Simulation summary

At the r2SCAN+U level, orthorhombic MnFeRuO6 in Pmn21, no. 31 shows a cell volume per atom of 10.1 Å^3/atom.
At the r2SCAN+rVV10 level, triclinic LaNbV2Se5 in P1, no. 1 shows a cell volume per atom of 21.7 Å^3/atom.
At the r2SCAN meta-GGA level, cuprite-type Au2O shows a cell volume per atom of 17.6 Å^3/atom.
According to r2SCAN+U, rhombohedral AgCuFeCrO4 in R3m, no. 160 has a cell volume per atom of 11.7 Å^3/atom.
According to r2SCAN meta-GGA, orthorhombic Sr3CoNbN4 in Pnna, no. 52 has a cell volume per atom of 17.1 Å^3/atom.
According to r2SCAN meta-GGA, monoclinic In6B in C2/m, no. 12 has a cell volume per atom of 24.0 Å^3/atom.
According to r2SCAN meta-GGA, orthorhombic Be2BCN in Pmmn, no. 59 has a cell volume per atom of 7.2 Å^3/atom.
According to r2SCAN+U, Rh2O3 in Pbca (no spin) has a cell volume per atom of 10.4 Å^3/atom.